DFT results

* Cs2GeCl4 in C2/m: r²SCAN+rVV10 self-trapped hole level depth 2.57 eV, energy gain upon hole self-trapping 1.12 eV
* CsLuAu2Sb2 in P63/mmc, (0001) surface: r²SCAN workfunction 0.86 eV
* MgRhSn2 in C2/m, (001) surface plane: r²SCAN specific surface energy 0.96 J/m2
* Cs13NaMgGe16 in P2_1/c: r²SCAN shear modulus of elasticity 6 GPa, tensile modulus 15 GPa
* V4Mn3Co in Im-3m: r²SCAN density ρ 7.15 g/cc, energy above the lowest-energy combination of other phases 50 meV atom⁻¹, cohesive energy 4.30 eV/atom, DOS at the Fermi level 0.48 per eV per atom
* Ba6Ti4Nb4O19 in Fmm2: r²SCAN heat of formation -3.13 eV/atom
* CoSn-type PtTl: r²SCAN+rVV10 bulk modulus 122 GPa
* Cs3B4C32 in P2/m: r²SCAN magnetic moment 0.00 μB per atom
* Mg8Nb7O24(HCO3) in Pm: r²SCANh heat of formation -2.74 eV/atom
* Tl4Sr8InNb10ReO40 in P4/m: r²SCAN magnetic moment 0.00 μB per atom
* Fe4GaB4 in Immm: r²SCAN magnetic moment 0.78 μB per atom
* HfTiSb in I4/mmm, (110) surface plane: r²SCAN workfunction 3.23 eV
* LiMgCuAl in F-43m, (111) surface plane: r²SCAN specific surface energy 1.01 J/m2
* Ca2Sn3GeP4 in R-3m: r²SCAN shear modulus of elasticity 28 GPa, tensile modulus 69 GPa
* NaCd2GaTe4 in Pmn21: r²SCAN density ρ 4.92 g/cc, energy above the lowest-energy combination of other phases 16 meV atom⁻¹, cohesive energy 2.52 eV/atom
* InAlS3 in P31c: r²SCAN+rVV10 density ρ 3.49 g/cc, energy above the lowest-energy combination of other phases 41 meV atom⁻¹, cohesive energy 4.10 eV/atom
* NaAg3Ru4O12 in R-3m: r²SCAN volume per atom 12.9 A^3/atom
* Y11W12O45(BO3) in Cm: r²SCAN+U bulk modulus 138 GPa
* Cs8Co3FeW3ReN14 in P1: r²SCAN volume per atom 21.2 A^3/atom
* RbYTi2O6 in P4/mmm: GGA-PBEsol density ρ 4.15 g/cc, energy above the lowest-energy combination of other phases 6 meV atom⁻¹
* Li5AlSiSe2 in P-3m1, neutral selenium vacancy defect (VSe): r²SCAN vacancy-induced change in total magnetic moment 0.00 μB
* Mg47Zn6OsN36 in P-6: r²SCAN volume per atom 12.4 A^3/atom
* Ta11Ru6Hg2 in Cmmm: r²SCAN density ρ 15.32 g/cc, energy above the lowest-energy combination of other phases 49 meV atom⁻¹, cohesive energy 6.88 eV/atom, DOS at the Fermi level 0.34 per eV per atom
* osmium disilicide (OsSi2) in C2/m, (001) surface plane: r²SCAN specific surface energy 1.97 J/m2